Simulation summary

1. ordered In₀.₅Al₀.₅P (P-4m2), O replacing P: HSE06 hybrid DFT (remark: this method missed its lab check) highest stable charge 1 e, lowest stable charge -1 e
2. ordered Ga₀.₅Al₀.₅Sb (P-4m2), C in an interstitial position, ordered alloy: r²SCAN+rVV10 with HSE06 band edges (remark: a lower state may be missing) highest stable charge 1 e